Computed values

Within DFT (PBE), the neutral Co vacancy in TiCoNi$_{2}$Si$_{2}$ (Pmc2$_{1}$, No. 26) (supercell size: 24 atoms) is found to have a DOS near E$_{F}$ (about ±0.4 eV) of 0.740 states/eV per atom.
Sb at the Si position in MnP-type palladium monosilicide (1 in every 16 substituted) was studied in r2SCAN meta-GGA, where its DOS near E$_{F}$ (about ±0.4 eV) equals 0.272 states/eV per atom.